Computed values

DFT-LDA predicts that Au2AgCu2Ga2 (C2/m) has an energy of formation of -0.10 eV per atom.
MACE-MPA-0 (machine-learned potential) predicts that N$_{2}$OTaY (P2$_{1}$/c) has an energy of formation of -2.03 eV per atom.